Computed values

Fe adatom on bare RuAl(110) / rev-vdW-DF2 / d(ad–Ru), shortest, most stable site: 2.32 angstrom / height above the topmost atom of the clean surface at the most stable adsorption site: 1.71 angstrom / atoms-in-molecules (AIM) charge at the lowest-energy site: 0.04 e / abs(μ_spin) on the adatom (Hirshfeld, lowest site): 3.06 Bohr magnetons
isolated Au adatom on strained Ru(0001) (in-plane εxx = εyy = −3%) / r2SCAN+rVV10 / closest Ru separation at the diffusion saddle point (lowest-barrier hop): 2.61 angstrom / Δz from the clean surface's topmost atom, at the saddle point of the hop with the lowest activation energy: 2.22 angstrom / Bader charge at the transition state of the lowest-barrier hop: -0.24 e / abs(ms) of the adatom from Hirshfeld partitioning, saddle point of the lowest-barrier hop: 0.00 Bohr magnetons